First-principles data

galena (PbS) (Fm-3m), Na on Pb's site by HSE06 + a hydrogenic model with r²SCAN's band mass (remark: spin-orbit coupling matters here, and is left out; this method missed its lab check) -> (-/0) thermodynamic transition level above the valence band edge 0.00 eV, (-/0) thermodynamic transition level below the conduction band edge 0.80 eV
α-cristobalite SiO2(101) surface with 4.9 single silanol groups per nm², band of the Si-O stretch of OH bonded to Si (mixed with the bend of OH bonded to Si; motion of the slab's own bonds; the higher in wavenumber of 2 such; 4 modes per cell) at the reacting site after the step O-H* + Si(nPr)(OMe)3 → O-Si(nPr)(OMe)2* + MeOH, cell area 1.6 nm² by rev-vdW-DF2 (remark: the product may have lower forms) -> average length of the bonds undergoing the stretching vibration 1.632 Å
Re (P6_3/mmc, No. 194), vacancy-mediated Pd diffusion, replacing rhenium, with a rhenium-site vacancy as its partner by RPBE on r²SCAN geometries (remark: not checked against measurements) -> Em in the (001) plane 1.72 eV, upper limit on the migration energy for diffusion in all three dimensions 1.87 eV, highest transition-state energy among the impurity hops, referenced to the ground-state impurity–vacancy complex 1.72 eV, solute–vacancy binding enthalpy at 0 K (positive when the pair is bound) 0.11 eV
intermediate in the aqueous cleavage of the Si-O bond of Si(OH)2-O in the ring Si(OH)2O(SiH2O)4 (a cluster model of SiO2) by OH⁻ with N(CH3)4⁺, 3 further explicit waters, etchant at 1 mol/L, its parts already together, associative path; at this point: adduct by B3LYP-D4/C-PCM -> Si–O(leaving group) distance 1.777 Å
monoclinic ZrO2 (P2_1/c, No. 14), S at the O position, charge +3, spin 1/2, on the O site with 3 Zr at a mean 2.09 Å, about C1 symmetry, nucleus: O with 1 S at 1.64 Å and 3 Zr at 2.25 to 2.38 Å, 1.64 Å from the atom with the most spin by DFT-HSE06 (remark: this charge is never the stable one) -> ¹⁷O hyperfine coupling (Axx + Ayy + Azz)/3 -13.4 MHz, anisotropic ¹⁷O hyperfine coupling constant b (A∥ = a + 2b) -19.6 MHz, electric quadrupole interaction constant eQV_zz/h of O-17 -8.08 MHz, nuclear quadrupole coupling asymmetry η 0.05, spin-up minus spin-down electron count in the atom's Voronoi cell 0.103 electrons, spin-up minus spin-down s occupation in the atom's PAW sphere 0.002 electrons
V_O–OH complex near the Si4O5N2/Si(001) interface, 0.3 angstroms inside the Si4O5N2 (amorphous) from interface 1 by DFT-r2SCAN (remark: one site in one model; a lower structure may be missing; its depth differs with its charge; not checked against measurements) -> passivation energy with atoms taken from or released to H2 and O2 molecules, EF at mid-gap of Si (negative exothermic) -3.13 eV, H2O passivation energy E_pass with 1/2 H2 evolved (EF = Ev + Eg/2 of Si, exothermic if negative) -0.65 eV
Si2H6* decomposition to 2 SiH3* on the (110) surface of molybdenum already carrying 2.3 cyclopentadienyl (Cp) groups per square nanometer, surface cell area 1.75 nm² by harmonic transition-state theory on optB88-vdW//rev-vdW-DF2 (remark: the same calculation in rev-vdW-DF2 missed its lab check on clean surfaces' barriers; the path may rise further; only an estimate, as no saddle converged) -> lg(k_rev/s⁻¹) at 300 °C, site-normalised, unit coverages -20.0
unsupported orthorhombic SnO2(001) film (α-PbO2 type, Pbcn, 6 cation layers), 3 HF adsorbed per side per 54 Å², (2×1) surface unit cell, indices of the 4.7 × 5.7 × 5.2 Å bulk cell by r²SCAN+rVV10 (remark: not checked against measurements) -> average bond length of surface F bonded to 1 cation 1.97 Å, Bader charge averaged over surface F atoms with 1 cation–F bond -0.74 e, average metal–oxygen bond distance for surface O bonded to 2 cations 1.95 Å, average Bader charge on surface O atoms bonded to 2 cations -1.24 e, average metal–oxygen bond distance for surface O bonded to 3 cations 2.08 Å, average Bader charge on surface O atoms bonded to 3 cations -1.29 e
diffusion of the pair of substitutional P and a vacancy on Si sites along the (114)[1-10] symmetric tilt grain boundary in C11b MoSi2 by RPBE (remark: not checked against measurements) -> segregation energy relative to the same defect in bulk MoSi2 (negative = favourable) -1.92 eV
the aqueous cleavage of the Si-B bond of SiF3-BH3⁻ (a cluster model of boron-doped silicon) by water, 3 further explicit waters, in pure water, associative path by r²SCAN-D4/SMD//B3LYP-D4 (remark: this method missed its lab check) -> Gibbs free energy of the product complex relative to the separated reactants at 25 °C -46.2 kJ mol⁻¹
short-circuited Pt/o-Hf0.5Zr0.5O2/Pt heterostructure (polar Pca2_1 phase, all layers (111)-oriented), 6 cation planes thick, ordered alloy, fcc Pt strained to fit the film, abrupt single-domain model, polarization counted from cubic fluorite, with Si in place of all the outermost cations at its top interface by RPBE on r²SCAN+rVV10 geometries (remark: not checked against measurements; an electrode reconstructed; rough, as the potential in the film isn't linear) -> interface-averaged electron Schottky barrier in the up-polarized state minus that in the down-polarized state -0.93 eV
β-Ga2O3 (C2/m, No. 12), H in an interstitial position adjacent to Ca at the Ga position, lowest-energy configuration for each charge state by HSEsol (remark: not checked against measurements) -> V_rel (q = 0) 12.7 Å3, slope of the defect formation energy versus biaxial strain in the (001) plane (tensile positive) for charge state 0 -256 meV/%, strain derivative of the defect formation energy under uniaxial tension along [100], charge state 0 -82 meV/%
centrosymmetric orthorhombic (Pbcn) HfO2 with Sc dopants on 3.12% and V dopants on 3.12% of the metal sites, zero stress, one Hf30ScVO64 special quasirandom structure (SQS) by DFT-PBEsol (remark: not checked against measurements) -> pseudocubic lattice parameter, shortest axis 4.892 Å, intermediate pseudocubic lattice constant 5.182 Å, pseudocubic long-axis length 5.706 Å
clean W(110) surface, Cl atom (bonded to Al, and to W of the surface) of intact adsorbed AlMe2Cl, surface concentration Γ = 0.88 nm⁻² by RPBE ΔSCF on r²SCAN+rVV10 geometries (remark: its lab check passed, but had no case like this; at best metastable, as a reacted form is lower) -> binding energy of the Cl 2p3/2 photoemission line (zero at the Fermi level, calibrated using one measured line) 198.98 eV
an interstitial O2 molecule in amorphous In-Ga-Zn oxide (In:Ga:Zn = 1:4:1) by HISS (remark: a learned potential made the glass; not checked against measurements; it may sooner change its charge at most sites; a lower hop is often missed; one hop doesn't show how mobile it is) -> O2 migration barrier standard deviation (lowest single hop per site, over sites next to voids, defect charge 0) 0.93 eV
amorphous In-Ga mixed oxide with a molar In-to-Ga ratio of 1:1, O atom (bonded to 3 In; 2.74 Å from the defect) at an O vacancy with one H 3.4 Å away (charge -1; as H on metal; the missing O was bonded to 3 In and 1 Ga; the metals nearest to the vacant site are In at 1.5 Å, In at 2.0 Å, Ga at 2.2 Å, In at 3.3 Å and Ga at 3.6 Å) by LAK on r²SCAN geometries (remark: such values missed their lab check; a learned potential made the glass; metals trap two of the electrons, and in HSE06 such forms are almost never as stable as charge +1) -> ¹⁷O NMR quadrupolar coupling parameter C_Q 4.52 MHz
diamond cubic Si, substitutional S atom adjacent to a substitutional Ga atom, charge 0, spin 1/2, about C3v symmetry, nucleus: Ga with 3 Si at 2.38 Å and 1 S at 2.59 Å, part of the defect, 4.0 Å from the atom with the most spin by DD-PBE0 on HSE06 geometries (remark: probably depends on the cell's size; the isotropic part lacks core polarization) -> ⁶⁹Ga isotropic hyperfine coupling 7.19 MHz, dipolar hyperfine coupling T(⁶⁹Ga) (A∥ = A_iso + 2T) 5.27 MHz
decomposition of adsorbed AlH(CH3)2 to adsorbed AlH(CH3) and CH3 over Al/Sc-terminated Al3Sc(111) with 10.3 preadsorbed scandium atoms per square nanometer, surface cell area 1.16 nm² by rev-vdW-DF2 (remark: this method missed its lab check on clean surfaces' barriers; an adsorbed state may be short-lived; the program warned about an electronic state; further bonds break past the saddle) -> reverse activation barrier from the separately adsorbed products 0.41 eV
interstitial O near the a-Hf0.5Zr0.5O2/a-SiO2 interface, 5.8 Å from interface 2 in a-Hf0.5Zr0.5O2, bonded to 2 O for q = +2 and to 1 Hf + 2 Zr for q = -2 by DFT-HSE06 (remark: one site in one model; a metastable level; its depth differs with its charge; this method missed its lab check) -> +2/+1 CTL referenced to the VBM of amorphous Hf0.5Zr0.5O2 1.44 eV, E_CBM(a-Hf0.5Zr0.5O2) − ε(+2/+1) 3.87 eV, +2/+1 CTL referenced to the VBM of amorphous SiO2 2.02 eV, E_CBM(a-SiO2) − ε(+2/+1) 5.45 eV, 0/-1 CTL referenced to the VBM of amorphous Hf0.5Zr0.5O2 2.49 eV, E_CBM(a-Hf0.5Zr0.5O2) − ε(0/-1) 2.82 eV
[V(H2PO4)(H2O)5]²⁺(aq), octahedral, triplet, ligand bound by 1 phosphoryl O, protonated at phosphoryl O ×2; ligand, in any protonation state: phosphate by B3LYP-D4/C-PCM with no outer waters -> bond distance d(O–H) for the H with the most positive atomic charge 0.973 Å, zero-point energy 430.9 kJ mol⁻¹, CN of V 6
diamond-cubic Ge (Fd-3m, No. 227), substitutional N atom adjacent to a substitutional C atom, at the measured lattice, charge -1, C3v symmetry, local vibrational mode: the highest of 3, 2-fold degenerate by RPBE (remark: the cell may be too small) -> vibrational wavenumber in the harmonic approximation using a cell with 64 sites and a single k point 692 cm⁻¹
interstitial oxygen just below the ruthenium (10-11) surface, weakest-bound O at 10.6 atoms/nm² (7/cell), most stable site at 2.15–4.3 Å depth, others still adsorbed by rev-vdW-DF2 -> maximal host-lattice displacement u_max produced jointly by all O atoms in the cell 0.57 Å, energy cost of the host-lattice distortion caused by all O atoms in the cell together 2.97 eV
4H-SiC (P63mc), O on C's site next to S on C's site, 4H polytype, charge +1, spin 1/2, on the hexagonal site of C and the hexagonal site of C, about C1 symmetry, nucleus: C with 4 Si at 1.88 to 1.89 Å, 4.73 Å from the atom with the most spin by r²SCAN on HSE06 geometries (remark: probably depends on the cell's size; sensitive to the k-mesh) -> spin-up minus spin-down electron count in the atom's Voronoi cell 0.011 electrons
ZnTe (F-43m) with Li on 6.25% of the Zn sites (1.1×10²¹ cm⁻³), periodic array of neutral dopants, at the undoped r2SCAN+rVV10 lattice, no spin-orbit coupling by DFT-r2SCAN (remark: not checked against measurements) -> hole Fermi energy Ev − EF of the undoped host at equal hole density in the rigid-band approximation 0.252 eV, rigid-band density of states at the Fermi level of the undoped host at the same hole concentration 7e+21 per eV per cm³
clean m-HfO2(-111), etch step *HfBr + HBr(g) → *HfBr-Br + H (on 1 O), where Br is shared with Hf (HBr splitting its H-Br bond; once the site has reacted with 1 HBr), 1.31 nm² surface cell by RPBE//r²SCAN+rVV10 (remark: not checked against measurements; other bonds change too; the product isn't quite the equation's) -> ΔE from the separated reactants to the product -0.21 eV
amorphous 5:1:3 indium-gallium-zinc oxide, In atom (bonded to 6 O; 3.94 Å from the defect) at an O vacancy with one H 3.0 Å away (charge -1; as H on metal; the missing O was bonded to 1 Ga and 2 Zn; the metals nearest to the vacant site are Ga at 1.6 Å, Zn at 1.7 Å, Zn at 2.0 Å, Zn at 3.0 Å and Zn at 3.2 Å) by LAK on r²SCAN geometries (remark: such values missed their lab check, which had only other elements; a learned potential made the glass; it may ionize in a larger cell; metals trap two of the electrons, and in HSE06 such forms are almost never as stable as charge +1; the sign means little, as η is near 1) -> quadrupole coupling constant C_Q of ¹¹⁵In 192 MHz
insertion Ga(CH3)3(g) + SiHCl(g) → Ga(SiHClCH3)(CH3)2(g) by ωB97X-D3(BJ) -> internuclear distance R(Ga-C) of the ruptured bond in the reaction product 3.65 Å, Mayer bond order of the broken Ga-C bond in the product 0.00, length of the newly formed Ga–Si bond in the product 2.40 Å, Mayer bond order of the product's new gallium–silicon bond 0.86, length of the newly formed Si–C bond in the product 1.87 Å, Mayer bond order of the product's new silicon–carbon bond 1.13
alpha-Al2O3 (R-3c), Ge on Al's site next to Mg on Al's site, charge +1, spin 1/2, about C1 symmetry, nucleus: Al with 6 O at 1.79 to 2.22 Å, 2.22 Å from the atom with the most spin by DD-PBE0 on HSE06 geometries (remark: HSE06, which gave the structure, may spread the hole too far) -> aluminum-27 nuclear quadrupole coupling eQV_zz/h 5.16 MHz, spin-up minus spin-down electron count in the atom's Voronoi cell 0.000 electrons
amorphous 3:1:1 indium-gallium-zinc oxide, O atom (bonded to 2 In and 1 Zn; 1.97 Å from the defect) at interstitial H (charge +1; as a hydroxyl; nearest metals Ga at 2.4 Å, In at 2.6 Å, In at 2.7 Å, Zn at 2.8 Å and In at 3.0 Å) by DFT-r2SCAN (remark: such values missed their lab check; a learned potential made the glass; the sign means little, as η is near 1) -> ¹⁷O NMR quadrupolar coupling parameter C_Q 4.18 MHz, asymmetry parameter of the nuclear quadrupole interaction 0.96
TiSi2 (Cmcm, No. 63), vacancy-mediated Bi diffusion, Si-site substitution plus Si vacancy, a < c < b cell convention, element-rich limits at the elemental phases or spontaneous vacancy onset, ignoring other compounds by DFT-r2SCAN (remark: this method missed its lab check; diffusion in real samples may be far faster) -> activation energy of diffusion with equilibrium vacancies, Ti-rich 0.36 eV, activation energy of diffusion with equilibrium vacancies, Si-rich 1.07 eV
reactant complex of the gas-phase abstraction Ru(cod)(CO)3 + NH2 → Ru(cyclo[CH2CH2CHCHCH2CHCHCH])(CO)3 + NH3, doublet; cod: 1,5-cyclooctadiene by ωB97X-D3(BJ) -> length of the C–H bond that is cleaved in the reaction 1.10 Å, carbon-hydrogen bond order from Mayer analysis for the bond that the reaction breaks 0.93, separation of the nitrogen and hydrogen atoms between which the reaction forms a bond 2.86 Å, nitrogen-hydrogen bond order from Mayer analysis for the bond that the reaction forms 0.00
zincblende ZnSe, Au at the Zn position, μ_tot(q = +1) = 2 μB, μ_tot(q = 0) = 1 μB by HISS -> mass-weighted lattice relaxation ΔQ between the +1 and 0 charge states 5.84 amu^½ Å, maximum ionic displacement between the +1 and 0 charge states 0.31 Å